Calculated properties

| compound | space group | case | method | remark | result |
|---|---|---|---|---|---|
| Ge3 Mo8 Si3 Ti2 | P1 | neutral Si monovacancy (site 2 of 2), 32-atom cell | HSE12s | - | electronic DOS in a window of about ±0.4 eV centered on the Fermi energy 0.416 states/eV per atom |
| As1 Cu1 Pd2 | Fm3̄m | Au substituting for Cu, 1 in 8 | r2SCAN+SOC | - | electronic DOS in a window of about ±0.4 eV centered on the Fermi energy 0.395 states/eV per atom |
| Ba4 In6 Sr1 | P6̄m2 | - | PBEsol | - | electronic DOS in a window of about ±0.4 eV centered on the Fermi energy 0.701 states/eV per atom |
| Pt2 Se8 Sn1 Ti1 | P3m1 | neutral Se monovacancy (site 1 of 8), 36-atom cell | HSE06+D3(BJ) | - | electronic DOS in a window of about ±0.4 eV centered on the Fermi energy 0.217 states/eV per atom |
| BaAu | Pnma | Zn substituting for Au, 1 in 16 | HSE12s | - | electronic DOS in a window of about ±0.4 eV centered on the Fermi energy 0.594 states/eV per atom |
| Fe1 Ti2 V3 | R3̄m | neutral Ti monovacancy, 24-atom cell | HISS | - | electronic DOS in a window of about ±0.4 eV centered on the Fermi energy 0.635 states/eV per atom |
| SrRh2Ga2 | I4/mmm | neutral Sr vacancy, 25-atom cell | PBEsol | - | electronic DOS in a window of about ±0.4 eV centered on the Fermi energy 0.289 states/eV per atom |
| ε-Fe₃C | - | - | r2SCAN | - | electronic DOS in a window of about ±0.4 eV centered on the Fermi energy 0.641 states/eV per atom; spin polarisation in the vicinity of the Fermi level -51.10 %; highest spin moment of any atom 2.410 Bohr magnetons |
| Al8C3N4 | R-3m | B substituting for C (6-fold site), 16.7% B | PBEsol | - | electronic DOS in a window of about ±0.4 eV centered on the Fermi energy 0.110 states/eV per atom |
| Mo3 S7 Se1 Ti1 | Pm | neutral Mo monovacancy (next to 4 S and 2 Se), 24-atom cell | r2SCAN+D3(BJ) | doubtful: the cell, or its vacuum, may be too small for this result | electronic DOS in a window of about ±0.4 eV centered on the Fermi energy 0.436 states/eV per atom |
| AgBiF5 | C2/c | - | WC | - | electronic DOS in a window of about ±0.4 eV centered on the Fermi energy 0.251 states/eV per atom |
| BaNi2Ge | R-3m | - | HSE06 | - | electronic DOS in a window of about ±0.4 eV centered on the Fermi energy 0.507 states/eV per atom |
| Au1 B1 Pd3 Y1 | P3̄1m | - | HISS | - | electronic DOS in a window of about ±0.4 eV centered on the Fermi energy 0.294 states/eV per atom |
| In1 Ni6 Sn1 | P6̄m2 | neutral In on the Ni site (site 1 of 2), 24-atom cell | LDA | - | electronic DOS in a window of about ±0.4 eV centered on the Fermi energy 0.763 states/eV per atom |
| Co3 Fe6 Lu1 Y2 | R3̄m | - | r2SCAN | - | electronic DOS in a window of about ±0.4 eV centered on the Fermi energy 0.654 states/eV per atom; spin polarisation in the vicinity of the Fermi level -48.42 %; highest spin moment of any atom 2.685 Bohr magnetons; ΔH_mix relative to LuY₂Fe₉ (R3̄m) and LuY₂Co₉ (R3̄m) -42.86 meV per atom |
| Cu2 Se1 Te1 | I4̄2d | - | vdW-DF-cx | - | electronic DOS in a window of about ±0.4 eV centered on the Fermi energy 0.714 states/eV per atom |
| Nb1 S5 Se5 W4 | Cm | - | r2SCAN+D3(BJ) | - | electronic DOS in a window of about ±0.4 eV centered on the Fermi energy 0.237 states/eV per atom |
| Ag1 Mo9 Pt2 | P2/m | W substituting for Mo (site 2 of 4), 1 in 18 | EV93 | - | electronic DOS in a window of about ±0.4 eV centered on the Fermi energy 0.799 states/eV per atom |
| Ge5Si2C | Cm | - | r2SCAN+SOC | - | electronic DOS in a window of about ±0.4 eV centered on the Fermi energy 0.053 states/eV per atom |
| Al3 Pd1 Rh2 Zr3 | P31m | Co substituting for Rh, 1 in 6 | r2SCAN+SOC | - | electronic DOS in a window of about ±0.4 eV centered on the Fermi energy 0.467 states/eV per atom |
| Mo1 N2 Ti2 Zr1 | P2/m | - | HISS | - | electronic DOS in a window of about ±0.4 eV centered on the Fermi energy 0.307 states/eV per atom |
| CaPd2Sn | P63/mmc | Ge substituting for Sn, 1 in 8 | HSE06 | - | electronic DOS in a window of about ±0.4 eV centered on the Fermi energy 0.397 states/eV per atom |
| As1 Ga4 P1 Sb2 | R3m | - | PBEsol | - | electronic DOS in a window of about ±0.4 eV centered on the Fermi energy 0.058 states/eV per atom |
| Rh3Si | I4/mcm | - | HISS | - | electronic DOS in a window of about ±0.4 eV centered on the Fermi energy 0.527 states/eV per atom |
| Sc3PdAl3Si2 | P31m | As substituting for Si, 1 in 6 | r2SCAN+rVV10 | doubtful: the average over energy may be far from the value at the Fermi level itself, and can even change the other way | electronic DOS in a window of about ±0.4 eV centered on the Fermi energy 0.417 states/eV per atom |
| Ni1 Si1 Ti1 | P6̄2m | - | HSE06 | - | electronic DOS in a window of about ±0.4 eV centered on the Fermi energy 0.380 states/eV per atom |
| La3PSe2 | Immm | neutral La vacancy (site 1 of 2), 30-atom cell | PBEsol | - | electronic DOS in a window of about ±0.4 eV centered on the Fermi energy 0.408 states/eV per atom |
| MoN | P63/mmc | Ga substituting for Mo (site 1 of 2), 1 in 16 | PBEsol | - | electronic DOS in a window of about ±0.4 eV centered on the Fermi energy 0.388 states/eV per atom |
| Cu2 Se4 Si1 | I4̄2m | - | PBEsol | - | electronic DOS in a window of about ±0.4 eV centered on the Fermi energy 0.635 states/eV per atom |
| In1 Ni1 Y1 | P31m | Sc substituting for Y, 1 in 9 | HSE06 | - | electronic DOS in a window of about ±0.4 eV centered on the Fermi energy 0.522 states/eV per atom |
| BaAgAlH6 | F-43m | neutral Al vacancy, 36-atom cell | r2SCAN | - | electronic DOS in a window of about ±0.4 eV centered on the Fermi energy 0.138 states/eV per atom |
| Ca1 Cu2 O3 | Pmmn | Sc substituting for Ca, 1 in 8 | OFR2 | - | electronic DOS in a window of about ±0.4 eV centered on the Fermi energy 0.295 states/eV per atom |